Cu2CdGeS2Te2 (Ama2) (+1.6% (100) biaxial strain) was studied in r²SCAN, where its lattice constant a equals 7.932 angstrom, its unit-cell edge length b equals 8.448 angstrom, its lattice constant c equals 11.70 angstrom, its ρ equals 5.349 g/cm³, its average distance from each atom to its closest neighbor equals 2.439 angstrom and its shortest Ge–X distance (X in the first shell) equals 2.339 angstrom.